Simulation summary

At the r2SCAN+SOC level, the (11-20) surface of WB2 (space group R-3m) (4.5 Å film) (remark: doubtful: it includes the strain energy of another functional's geometry) shows a surface formation energy of 2.94 J/m2. According to r2SCAN, MgHg3S4 (space group P-4m2) (remark: doubtful: two programs disagree under PBEsol) has an average volume per atom of 25.2 Å^3/atom. At the r2SCAN level, the neutral antimony vacancy (site 3 of 3) in AlIn₆Sb₇ (space group R3, No. 146) (calculated in a cell of 42 atoms) shows an average outward displacement of the defect's nearest neighbors of -0.272 angstrom and a largest displacement magnitude among host-lattice atoms of 0.545 angstrom. According to SevenNet-0+D3(BJ) (machine-learned potential), ReWTaS₆ (space group Cm, No. 8) has an average volume per atom of 17.5 Å^3/atom.